Calculated properties

Task: estimate the Stillinger-Weber (force field) result for Cd2Zn4STeSe4 (Cm).
Answer: V/N 25 A^3/atom